First-principles data

Calculations on an Os_Si center in 4H-SiC (P63mc, hexagonal) (4H polytype, charge +1, spin 1/2, on the quasi-cubic site of Si, about Cs symmetry, nucleus: Si with 4 C at 1.87 to 1.90 Å, 3.14 Å from the atom with the most spin, mean of 2 alike) with HSE06 hybrid DFT yield a net unpaired spin inside the atomic Voronoi polyhedron of 0.015 electrons, a s-projected spin magnetization within the atom's PAW sphere of 0.003 electrons, a l = 1 component of the spin population in the atom's PAW sphere of 0.009 electrons and an atomic d spin population ρd (PAW sphere) of 0.001 electrons.

Calculations on one HF molecule in standard-density a-SiO2 network prepared by the bond-switch technique (at one cell's bottleneck, in a ring of 7 Si and 7 O atoms, centred 2.38 Å from the nearest atom of the undisturbed glass, closest contact H to O 1.57 Å) with r2SCAN on r2SCAN+rVV10 geometries (remark: not checked against measurements; the glass is a bond-switching model) yield an overall permeation barrier along the optimal minimum-energy path (MEP) through the glass, referenced to the isolated gas species of -0.04 eV and a diffusion energy barrier ΔE_diff (top of the easiest pathway through the glass, with the lowest-energy site as zero) of 0.44 eV.

With DD-PBE0 on r2SCAN geometries, we obtain for interstitial Al in amorphous As2Se3 (charge +1, Fermi level at mid-gap, mean over cells' lowest sites) (remark: not checked against measurements; a learned potential made the glass; the guest binds to a flaw of the glass in some cells) an insertion energy relative to an isolated Al atom of -4.89 eV.

Calculations on the decomposition of surface-bound RuOF4 to surface-bound RuOF3 and F on Ru(0001) with 7.9 coadsorbed NH per nm² (1.02 nm² cell) with harmonic transition-state theory on rev-vdW-DF2 (remark: this method missed its lab check on clean surfaces' barriers; the layer rearranges into a higher form than its reference, and a lower one may exist; the barrier may be too high, as the path starts above the reactants' lowest state; may be too fast, as any rise to the separated fragments isn't counted) yield a log10 kf(200 °C) in s⁻¹ of 4.8, a log10 kf(300 °C) in s⁻¹ of 6.3 and a log10 kf(400 °C) in s⁻¹ of 7.4.

With CCSD(T)//ωB97X-D3(BJ), we obtain for gas-phase ligand exchange between IrCl3 and AlH(CH3)2 to form IrHCl2 and Al(CH3)2Cl (remark: not checked against measurements; a large T1 diagnostic; strong spin-orbit coupling is left out) a reaction enthalpy ΔHr (298 K) of -195.9 kJ mol⁻¹.

Calculations on the reaction Rh(CH2CHCHCH2)(Cp)* + O* → Rh(CH2CHCHCH)(Cp)* + OH* on Rh(111) precovered with 10.2 O per nm² (1.57 nm² cell) with optB88-vdW//rev-vdW-DF2 (remark: the same calculation in rev-vdW-DF2 missed its lab check on clean surfaces' barriers; only an estimate, as no saddle converged; the clean surface's cell may differ in width; it binds differently on the clean surface) yield a difference in gas-referenced transition-state energy between the covered and clean surfaces (covered − clean) of 1.99 eV.

Calculations on one H2 molecule in amorphous ZrSiO4 (at one cell's bottleneck, in a ring of 5 Zr, 2 Si and 7 O atoms, centred 1.37 Å from the nearest atom of the undisturbed glass, closest contact H to O 1.92 Å) with rev-vdW-DF2 on r2SCAN+rVV10 geometries (remark: not checked against measurements; a learned potential made the glass; bonds of the glass change) yield an overall permeation barrier along the optimal minimum-energy path (MEP) through the glass, referenced to the isolated gas species of 0.96 eV and a diffusion energy barrier ΔE_diff (top of the easiest pathway through the glass, with the lowest-energy site as zero) of 1.09 eV.

Calculations on self-trapped holes (a peroxide at charge +2) in amorphous InGaZnO4 of low density (5.53 g/cm³) (on atoms within a few Å of an O site at the top of the valence band, originally bonded to Ga at 1.95 Å, Zn at 1.97 Å, Zn at 2.04 Å, Zn at 2.08 Å) with DD-PBE0 (remark: a learned potential made the glass; not checked against measurements, and a related check on crystals missed; a single hole may be bound too weakly; one site in one model; includes a lasting rearrangement of the glass; a lower form of another sort isn't counted) yield a (2+/+) CTL below the CBM of 0.92 eV, a (+/0) CTL below the CBM of 2.64 eV, a (2+/+) CTL above the VBM of 2.57 eV and a (+/0) CTL above the VBM of 0.85 eV.

Calculations on a C atom (in C2H5; bonded to 2 H and C, and to Ti of the surface) of the adsorbed product of the step GaEt3 → GaEt2* + Et* on TiN(100) (clean surface) (coverage 0.86 per nm²) with PBEsol ΔSCF on r2SCAN+rVV10 geometries (remark: its lab check passed, but had no case like this; the product may have lower forms) yield a C 1s binding energy (referenced to the Fermi level, calibrated to one measured line) of 283.31 eV.

Calculations on the reaction HCOOH* → HCO* + OH* on Ir(111) precovered with 3.1 acac per nm² (1.61 nm² cell, acac: acetylacetonate) with harmonic transition-state theory on r2SCAN+rVV10//rev-vdW-DF2 (remark: the same calculation in rev-vdW-DF2 missed its lab check on clean surfaces' barriers; the layer rearranges into a lower form than its reference; the layer has a lower arrangement that the search missed; counts from the reactant's rearranged layer; the top may be too high, as its layer is in a higher form than the reactant's; the search may have missed a lower arrangement of the layer) yield a log10 kf(200 °C) in s⁻¹ of 5.1, a log10 kf(300 °C) in s⁻¹ of 6.1 and a log10 kf(400 °C) in s⁻¹ of 6.7.

With r2SCAN meta-GGA, we obtain for an O atom (neighbours Ga at 1.82 Å (which has 4 O), Ga at 1.94 Å (5 O), In at 2.16 Å (6 O)) in a-In-Ga-O (cation ratio In:Ga = 2:1) (defect-free, quenched sample 5) (remark: not checked against measurements; a learned potential made the glass) a ΔEB(O 1s, initial state) with respect to the pristine-film O average of -0.51 eV.

Calculations on the removal of one surface atom as SiI2(g) on I-covered Si(100) at 3.4 I atoms/nm², starting from the clean p(2×2) buckled-dimer surface (1.18 nm² cell) with RPBE//r2SCAN+rVV10 (remark: not checked against measurements; an upper bound) yield a lowest-energy removal cost among the sites examined, any ligands taken off the surface of 4.13 eV.